Task: estimate the PBEsol + dilute-defect thermodynamics result for a missing Al atom (v$_{\mathrm{Al}}$) in trigonal Cu$_{2}$Al$_{3}$ (P$\bar{3}$m1) (aluminum site, Wyckoff 1a) (remark: not checked against measurements).
Answer: effective formation energy at low temperature (stoichiometric crystal) 0.62 eV

Task: estimate the transition-state theory on ωB97M-V//PBE0-D3(BJ) result for the gas-phase reaction SiMe3(NHiPr) → SiMe3(NH2) + propene (remark: not checked against measurements).
Answer: log10 of the high-pressure rate constant in s⁻¹ (200 °C) -18.9, log10 of the high-pressure rate constant in s⁻¹ (300 °C) -13.3 and log10 of the high-pressure rate constant in s⁻¹ (400 °C) -9.4

Q: What does PBEsol + defect scattering theory give for off-center substitutional O at the Al site in orthorhombic Ni$_{5}$Al$_{3}$ (Cmmm) (Al(2b) site, setting with a < b) (remark: not checked against measurements)?
A: The residual resistivity in the dilute limit (averaged over directions) is 35.5 μΩ cm per at.%.

Q: What does ωB97M-V//ωB97X-D3(BJ) give for the gas-phase dissociation TeH(tBu)⁻ (in loosely held pieces) → TeH + tBu⁻ (remark: not checked against measurements)?
A: The dissociation energy at 0 K is 2.33 eV.

Q: What does LAK ΔSCF on r²SCAN geometries give for an O atom (neighbours Ga at 1.89 Å (which has 4 O), Zn at 1.97 Å (4 O), Ga at 2.01 Å (5 O), In at 2.23 Å (5 O); 3.13 Å from the defect) at an O vacancy (charge +2; the missing O was bonded to 2 In and 1 Zn; nearest metals In at 2.2 Å, In at 2.5 Å, Zn at 2.7 Å, Ga at 3.4 Å and Ga at 3.5 Å) in amorphous InGaZnO_x (In/Ga/Zn molar ratio 1/3/2) (remark: not checked against measurements; a learned potential made the glass; includes a lasting rearrangement of the glass; without the cell's charged background, about 0.2 eV higher per unit of positive charge)?
A: The core-level O 1s binding-energy shift (relative to its element's mean in the defect-free film) is 0.75 eV.

Q: What does HSE06 give for an O vacancy (charge +1; the missing O was bonded to 2 In and 1 Ga; nearest metals Ga at 1.8 Å, In at 2.0 Å, In at 2.5 Å, Ga at 3.5 Å and In at 3.5 Å) in amorphous InGaZnO4 (cooled at 270 K/ps) (remark: not checked against measurements; a learned potential made the glass)?
A: The energy relative to the mean of the two neighbouring charge states (positive if this form is never stable) is 0.58 eV.

Task: estimate the LAK ΔSCF on r²SCAN geometries result for an In atom (with a share of the trapped electrons; neighbours O at 2.12, 2.18, 2.20 and 2.33 Å; nearest metal In at 2.98 Å; 1.92 Å from the defect) at an O vacancy (charge 0; the missing O was bonded to 4 In; nearest metals In at 1.7 Å, In at 1.9 Å, In at 2.4 Å, In at 2.7 Å and In at 3.6 Å) in amorphous In-Ga-Zn oxide (In:Ga:Zn = 2:1:1) (remark: not checked against measurements; a learned potential made the glass).
Answer: core-level In 3d binding-energy shift (relative to its element's mean in the defect-free film) 0.03 eV

Q: What does transition-state theory on rev-vdW-DF2//r²SCAN+rVV10 give for the reaction O-H* + Ru(tmm)(CO)3 → O-Ru(CO)3(tmm·H)* (Ru(tmm)(CO)3 = tricarbonyl(trimethylenemethane)ruthenium) at a full inhibitor layer of acetic acid (bound by AcOH + OH* → C2H3O2* + H2O; 5.4 per nm²) on amorphous Al$_{2}$O$_{3}$ with 7.2×10¹⁴ OH/cm² (surface cell area 1.11 nm², p = 10 Pa) (remark: not checked against measurements; a surface atom is drawn up, over an unknown barrier; from a constrained structure, not a true saddle; one patch of a glass that a learned potential made; the reference layer relaxed to a lower form; the slab has a lower form; with estimated vibrations)?
A: The log10 of the rate constant of the reaction from the adsorbed state in s⁻¹ (250 °C) is -25.3.